With GGA-PBE, we obtain for NbTi3O8 in C2/m (+1.5% biaxial strain in the (001) plane) (remark: doubtful) a density of states within about 0.4 eV of the Fermi level of 0.362 states/eV per atom and a spin polarisation near the Fermi level of 31.41 %.